GFN1-xTB (tight binding) run on Al5P3As2 [Imm2] finished: GH = 34.29 GPa, Young's modulus E in the Hill approximation = 88.23 GPa, Poisson's ratio (Voigt–Reuss–Hill average) = 0.286, calculated Vickers hardness (empirical relation) = 5.178 GPa, longitudinal wave velocity of the polycrystalline aggregate = 6.263 km s⁻¹, polycrystalline transverse sound velocity = 3.426 km s⁻¹
DFT (PBEsol) run on Ag2SrCdCl6 [R3] finished: GH = 7.79 GPa, Young's modulus E in the Hill approximation = 22.00 GPa, elastic stiffness c11 = 53.99 GPa, elastic stiffness c12 = 38.20 GPa, elastic stiffness c13 = 36.49 GPa
MACE-MPA-0 (machine-learned potential) run on Cu2CdGeSeTe3 [Cm] finished: GH = 16.53 GPa, Young's modulus E in the Hill approximation = 44.09 GPa, Poisson's ratio (Voigt–Reuss–Hill average) = 0.333, longitudinal wave velocity of the polycrystalline aggregate = 3.415 km s⁻¹, polycrystalline transverse sound velocity = 1.707 km s⁻¹, elastic-constant Debye temperature TD = 187.1 K
PET-OMAD-S (machine-learned potential) run on Nb6PtAg [Pm-3] finished: GH = 61.45 GPa, Young's modulus E in the Hill approximation = 165.5 GPa, elastic stiffness c11 = 312.3 GPa, elastic stiffness c12 = 113.6 GPa, elastic stiffness c44 = 44.09 GPa, Poisson's ratio (Voigt–Reuss–Hill average) = 0.347
PET-MAD-S 1.6 (machine-learned potential) run on As2S5 (diarsenic pentasulfide) [Fdd2] finished: GH = 4.39 GPa, Young's modulus E in the Hill approximation = 10.55 GPa, Poisson's ratio (Voigt–Reuss–Hill average) = 0.201, longitudinal wave velocity of the polycrystalline aggregate = 2.202 km s⁻¹, polycrystalline transverse sound velocity = 1.347 km s⁻¹, elastic-constant Debye temperature TD = 141.9 K [observed: As2S5 (amorphous): longitudinal speed of sound = 2.22 km/s]
PET-OMat-S (machine-learned potential) run on MgYAu2Ga2 [P-3m1] finished: GH = 30.15 GPa, Young's modulus E in the Hill approximation = 80.44 GPa, elastic stiffness c11 = 154.3 GPa, elastic stiffness c12 = 81.31 GPa, elastic stiffness c13 = 54.63 GPa, elastic stiffness c33 = 85.81 GPa
PET-OMat-S (machine-learned potential) run on Pd5Sn [C2/m] finished: GH = 39.51 GPa, Young's modulus E in the Hill approximation = 109.1 GPa, Poisson's ratio (Voigt–Reuss–Hill average) = 0.381, longitudinal wave velocity of the polycrystalline aggregate = 4.274 km s⁻¹, polycrystalline transverse sound velocity = 1.875 km s⁻¹, elastic-constant Debye temperature TD = 250.0 K
DFT-LDA run on RbKNaAs [P63mc] finished: GH = 11.42 GPa, Young's modulus E in the Hill approximation = 28.69 GPa, elastic stiffness c11 = 38.41 GPa, elastic stiffness c12 = 12.56 GPa, elastic stiffness c13 = 11.08 GPa
Stillinger-Weber (force field) run on CdHg3S3Se [R3m] finished: GH = 26.10 GPa, Young's modulus E in the Hill approximation = 68.67 GPa, elastic stiffness c11 = 100.2 GPa, elastic stiffness c12 = 44.36 GPa, elastic stiffness c13 = 41.42 GPa, elastic stiffness c33 = 104.0 GPa
MACE-MPA-0 (machine-learned potential) run on InNiSb [F-43m] finished: GH = 27.95 GPa, Young's modulus E in the Hill approximation = 74.27 GPa, elastic stiffness c11 = 128.9 GPa, elastic stiffness c12 = 44.06 GPa, elastic stiffness c44 = 21.01 GPa, Poisson's ratio (Voigt–Reuss–Hill average) = 0.329
EAM (force field) run on ZrPtNi4 [F-43m] finished: GH = 70.02 GPa, Young's modulus E in the Hill approximation = 187.1 GPa, elastic stiffness c11 = 266.1 GPa, elastic stiffness c12 = 152.6 GPa, elastic stiffness c44 = 80.61 GPa, Poisson's ratio (Voigt–Reuss–Hill average) = 0.336
SevenNet-0 (machine-learned potential) run on Li3PSe4 (lithium tetraselenophosphate) [P-43m] finished: GH = 3.32 GPa, Young's modulus E in the Hill approximation = 8.67 GPa, elastic stiffness c11 = 15.56 GPa, elastic stiffness c12 = 3.46 GPa, elastic stiffness c44 = 2.17 GPa, Poisson's ratio (Voigt–Reuss–Hill average) = 0.307
SevenNet-0 (machine-learned potential) run on CsNO2 (caesium nitrite) [Imm2] (remark: doubtful: the cell is unstable against strain in DFT) finished: GH = 4.39 GPa, Young's modulus E in the Hill approximation = 11.99 GPa, Poisson's ratio (Voigt–Reuss–Hill average) = 0.367, longitudinal wave velocity of the polycrystalline aggregate = 2.706 km s⁻¹, polycrystalline transverse sound velocity = 1.242 km s⁻¹, elastic-constant Debye temperature TD = 140.4 K
PET-OMat-S (machine-learned potential) run on Ti2AgAl3 [Cmmm] finished: GH = 57.99 GPa, Young's modulus E in the Hill approximation = 146.7 GPa, Poisson's ratio (Voigt–Reuss–Hill average) = 0.265, longitudinal wave velocity of the polycrystalline aggregate = 6.117 km s⁻¹, polycrystalline transverse sound velocity = 3.460 km s⁻¹, elastic-constant Debye temperature TD = 452.2 K
MACE-MPA-0 (machine-learned potential) run on Ag3BiS4 [C2/m] (remark: doubtful: the cell is unstable against strain in DFT) finished: GH = 14.65 GPa, Young's modulus E in the Hill approximation = 40.24 GPa, Poisson's ratio (Voigt–Reuss–Hill average) = 0.373, longitudinal wave velocity of the polycrystalline aggregate = 3.354 km s⁻¹, polycrystalline transverse sound velocity = 1.508 km s⁻¹, elastic-constant Debye temperature TD = 182.7 K
PET-MAD-S 1.6 (machine-learned potential) run on Hf2Ti2CN3 [Pmmm] finished: GH = 159.2 GPa, Young's modulus E in the Hill approximation = 392.9 GPa, Poisson's ratio (Voigt–Reuss–Hill average) = 0.234, longitudinal wave velocity of the polycrystalline aggregate = 6.881 km s⁻¹, polycrystalline transverse sound velocity = 4.054 km s⁻¹, elastic-constant Debye temperature TD = 604.0 K
DFT (PBEsol) run on In4NP2Bi [P3m1] finished: GH = 16.90 GPa, Young's modulus E in the Hill approximation = 46.32 GPa, elastic stiffness c11 = 83.54 GPa, elastic stiffness c12 = 46.29 GPa, elastic stiffness c13 = 42.87 GPa, elastic stiffness c33 = 108.0 GPa
DFT (PBEsol) run on In7P2As5 [R3m] finished: GH = 27.64 GPa, Young's modulus E in the Hill approximation = 71.61 GPa, elastic stiffness c11 = 101.0 GPa, elastic stiffness c12 = 40.25 GPa, elastic stiffness c13 = 33.59 GPa, elastic stiffness c33 = 107.9 GPa
PET-MAD-S 1.6 (machine-learned potential) run on Mg3Se2Te [Imm2] finished: GH = 15.97 GPa, Young's modulus E in the Hill approximation = 42.68 GPa, Poisson's ratio (Voigt–Reuss–Hill average) = 0.336, longitudinal wave velocity of the polycrystalline aggregate = 4.320 km s⁻¹, polycrystalline transverse sound velocity = 2.148 km s⁻¹, elastic-constant Debye temperature TD = 234.5 K
EAM (force field) run on Mo3Co [Cmmm] (remark: doubtful: it relaxed to a cell whose proportions differ from the given one's by over 8%) finished: GH = 84.08 GPa, Young's modulus E in the Hill approximation = 221.6 GPa, Poisson's ratio (Voigt–Reuss–Hill average) = 0.318, longitudinal wave velocity of the polycrystalline aggregate = 5.695 km s⁻¹, polycrystalline transverse sound velocity = 2.944 km s⁻¹, elastic-constant Debye temperature TD = 399.3 K
MACE-MPA-0 (machine-learned potential) run on NbMo2Pt [P42/mmc] finished: GH = 71.17 GPa, Young's modulus E in the Hill approximation = 193.4 GPa, elastic stiffness c11 = 390.3 GPa, elastic stiffness c12 = 145.1 GPa, elastic stiffness c13 = 152.3 GPa, elastic stiffness c33 = 375.2 GPa
SevenNet-l3i5 (machine-learned potential) run on MgPdF6 [Fm-3m] finished: GH = 27.65 GPa, Young's modulus E in the Hill approximation = 74.00 GPa, elastic stiffness c11 = 164.4 GPa, elastic stiffness c12 = 31.97 GPa, elastic stiffness c44 = 13.99 GPa, Poisson's ratio (Voigt–Reuss–Hill average) = 0.338
DFT (PBEsol) run on HfTi3Sn2C6 [P3m1] finished: GH = 53.59 GPa, Young's modulus E in the Hill approximation = 144.2 GPa, elastic stiffness c11 = 250.1 GPa, elastic stiffness c12 = 129.5 GPa, elastic stiffness c13 = 102.2 GPa
PET-MAD-S 1.6 (machine-learned potential) run on Al2S2Te [I41md] finished: GH = 23.81 GPa, Young's modulus E in the Hill approximation = 57.19 GPa, elastic stiffness c11 = 72.98 GPa, elastic stiffness c12 = 11.30 GPa, elastic stiffness c13 = 15.73 GPa, elastic stiffness c33 = 56.54 GPa